CdK$_{2}$SiTe$_{4}$ in I$\bar{4}$2m / r2SCANh / net magnetic moment μ: 0.00 μB/atom
Be$_{2}$ClF$_{7}$ in Ama2 / r2SCAN+rVV10 / net magnetic moment μ: 0.00 μB/atom
Al$_{2}$C$_{4}$N$_{8}$NaRb in P2$_{1}$2$_{1}$2 / r2SCANh / net magnetic moment μ: 0.00 μB/atom
Ti5CN4 in I4/m / r2SCAN meta-GGA / net magnetic moment μ: 0.00 μB/atom
AsGeLiMgMn$_{2}$ in Pmma / r2SCAN meta-GGA / net magnetic moment μ: 0.00 μB/atom
As$_{3}$In$_{4}$Se in I$\bar{4}$2m / r2SCAN+rVV10 / net magnetic moment μ: 0.00 μB/atom
O$_{6}$PbSn$_{2}$ in P4$_{2}$/mnm / r2SCAN meta-GGA / net magnetic moment μ: 0.00 μB/atom
Sc2TiNb2In in P4/mmm / DFT (PBEsol) / net magnetic moment μ: 0.00 μB/atom
Nb2BAs in P63/mmc / r2SCAN meta-GGA / net magnetic moment μ: 0.00 μB/atom
CCsO$_{4}$Sc in P$\bar{6}$2m / r2SCAN+rVV10 / net magnetic moment μ: 0.00 μB/atom
GeMg$_{2}$S$_{3}$ in P2$_{1}$/c / HSE06+D3 / net magnetic moment μ: 0.00 μB/atom
PtSc$_{2}$Zn in Fm$\bar{3}$m / r2SCAN meta-GGA / net magnetic moment μ: 0.00 μB/atom